Computed values

[r²SCAN on HSE06 geometries] Si2N2O (Cmc21), Al on Si's site next to B on Si's site, charge -1, spin 1/2, about C1 symmetry, nucleus: N with 1 B at 1.62 Å, 1 Si at 1.77 Å and 1 Al at 1.90 Å, with the most spin: quadrupole coupling eQVzz/h of ¹⁴N = 4.50 MHz, net spin on the atom (in its Voronoi cell) = 0.788 electrons
[PBE0-D3(BJ)//ωB97X-D3(BJ)] product complex in the Zn(CH₂)(CH₃) + NH₃ abstraction channel of the gas-phase Zn(CH₃)₂ + NH₂ reaction, calculated as a doublet (remark: not checked against measurements): enthalpy at 298 K relative to the separated reactants = -61.3 kJ/mol
[PBEsol ΔSCF on r²SCAN+rVV10 geometries] hydroxylated α-Al2O3(0001), with 15.3 bridging OH per nm², Cl atom (bonded to W; accepting an H bond from O) of intact adsorbed WOCl4, coverage 0.73 per nm² (remark: its lab check passed, but had no case like this; a bond of the surface opens): core-level Cl 2p3/2 binding energy (from the vacuum level of the adsorbate-free surface, calibrated to one measured line) = 202.51 eV
[r²SCAN+rVV10//rev-vdW-DF2] reaction Si3H8* → SiH3SiH2* + SiH3* on Co/Si-terminated CoSi(100) precovered with 3.2 Me-amd per nm², 1.56 nm² cell, Me-amd: N,N'-dimethylacetamidinate (remark: the same calculation in rev-vdW-DF2 missed its lab check on clean surfaces' barriers; it may split as it lands; the layer has a lower arrangement that the search missed; the barrier may be far too high, as the path may not begin at the reactant's lowest pose; the barrier may be too low, as DFT didn't follow the whole path; the slab's lower magnetic state isn't used): activation barrier from the adsorbed reactant = 1.38 eV
[r²SCAN+rVV10] clean Mo(110) surface, C atom (bonded to H and 2 C, and to 2 Mo of the surface; C-C 1.52 Å, C-surface Mo 2.36 to 2.41 Å) of intact adsorbed CoCp2, adsorbed at a surface density of 0.89 × 10¹⁴ per cm² (remark: partly dissociated, with a bond stretched by over 18%): bond length C-H = 1.12 Å, height above the adsorbate-free surface's top heavy atom = 1.8 Å
[HISS] elemental silicon (Si), nearest-neighbor In_{Si}–Feᵢ pair, spin state with total moment 4 μB for defect charge +1 and 3 μB for defect charge 0 (remark: such values missed their lab check): emission width at 0 K (electron capture at charge +1) = 0.10 eV, emission width at 0 K (hole capture at charge 0) = 0.10 eV
[rev-vdW-DF2] CH3 adsorbed on Si-terminated tetragonal MoSi2(112) precovered with 5.6 I per nm², 1.24 nm² cell (remark: the surface itself rearranges; the search may have missed a lower arrangement of the layer): net Bader charge on the adsorbate = -0.65 e, work function change on adsorption = -0.16 eV, highest harmonic wavenumber of the adsorbate = 3047 cm-1
[HSE06-D3(BJ) on r²SCAN+rVV10 geometries] a bilayer of GaSe-type GaInSe2 (Se-Ga-In-Se from the bottom) on ZrSe2 in AbC BccB stacking, sites lettered from the bottom, anions in capitals, strained to a common lattice (remark: not checked against measurements; sensitive to the layer spacing, which this method didn't relax): energy relative to AbC AbbA stacking = 29.28 meV per unit cell
[PBE0-D3(BJ)/SMD//B3LYP-D4 with no outer waters] the aqueous conversion of [Hf(C4H5NO4)(OH)2(H2O)3] (dodecahedral, singlet, ligand bound by 1 amine N and 2 carboxyl O) to [Hf(C4H5NO4)(OH)2(H2O)] (octahedral, singlet, ligand bound by 1 amine N and 2 carboxyl O), balanced by liquid water; ligand, in any protonation state: iminodiacetate (remark: not checked against measurements): standard Gibbs energy change at 25 °C = -26.0 kJ/mol
[r²SCAN ΔSCF on r²SCAN+rVV10 geometries] bare Pd(111), Zn atom (in C2H5Zn; bonded to C, and to 3 Pd of the surface) of the adsorbed product of the step ZnEt2 → ZnEt* + Et*, coverage 0.95 per nm² (remark: its lab check passed, but had no case like this; its calibration, in a metal, may not carry over; the product may have lower forms): core-level Zn 2p3/2 binding energy (from the Fermi level, calibrated to one measured line) = 1020.72 eV
[r2SCAN meta-GGA] planar-constrained hexagonal h-Al₀.₇₅Sc₀.₂₅N doped with Hf on 6.25% of cation sites and charge-balanced by 2.08% cation vacancies, -3% biaxial strain relative to the wurtzite phase's (0001) plane, one Al₃₂Sc₁₂Hf₃N₄₈ SQS cell (remark: not checked against measurements): energy relative to the wurtzite film = 393.7 meV per formula unit
[DD-PBE0 on HSE06 geometries] 4H-SiC (P63mc), Mg on Si's site next to Mg on Si's site, 4H polytype, charge +1, spin 5/2, on the hexagonal site of Si and the quasi-cubic site of Si, about Cs symmetry, nucleus: Si with 4 C at 1.84 to 1.88 Å, 3.89 Å from the atom with the most spin, mean of 2 alike (remark: the isotropic part lacks core polarization): isotropic ²⁹Si hyperfine coupling a = 9.29 MHz, axial ²⁹Si hyperfine coupling b (A∥ = a + 2b) = -0.19 MHz